Computed values

Hf7Pb2O16 [R-3] by r2SCAN -> formation energy per atom -3.49 eV per atom
WSTe [Cm] by SevenNet-0 (machine-learned potential) (remark: doubtful: it includes the strain energy of another functional's geometry) -> formation energy per atom -0.47 eV per atom
ScZrRuIn [P4mm] by PET-MAD-S 1.6 (machine-learned potential) -> formation energy per atom -0.58 eV per atom
LiFeSe2 [I41/amd] by r2SCAN (remark: doubtful: it includes the strain energy of another functional's geometry) -> formation energy per atom -0.60 eV per atom
Cd3PbSeTe3 [Pmm2] by PET-OMat-S (machine-learned potential) -> formation energy per atom -0.43 eV per atom
C2H9N4O4P [Cc] by HSE06+D3(BJ) (remark: doubtful: it includes the strain energy of another functional's geometry) -> formation energy per atom -0.82 eV per atom
BiSnSe3 [R-3] by LDA -> formation energy per atom -0.28 eV per atom
GaNbHf2 [Cmcm] by optPBE-vdW (remark: doubtful: it includes the strain energy of another functional's geometry) -> formation energy per atom -0.23 eV per atom
AlRu5Nb2 [Pmmm] by r2SCAN -> formation energy per atom -0.30 eV per atom
Mo2Ti2HfN5 [R3m] by SCAN+rVV10 (remark: doubtful: it includes the strain energy of another functional's geometry) -> formation energy per atom -1.31 eV per atom
CdAlCl5 [Immm] by TM -> formation energy per atom -1.27 eV per atom
Hg4SeS3 [Cmmm] by vdW-DF-cx (remark: doubtful: it includes the strain energy of another functional's geometry) -> formation energy per atom -0.27 eV per atom
C6H2B2Cl2Se4 [P-1] by rVV10 -> formation energy per atom -0.12 eV per atom
Fe4ZrSrGe4 [C2/m] by MACE-MPA-0 (machine-learned potential) (remark: doubtful: it relaxed to a cell whose proportions differ from the given one's by over 8%) -> formation energy per atom -0.28 eV per atom
GaWCl6 [F-43m] by r2SCAN -> formation energy per atom -0.93 eV per atom
Pb2FeC6P6 [P-3] by mBEEF (remark: doubtful: it includes the strain energy of another functional's geometry) -> formation energy per atom 1.01 eV per atom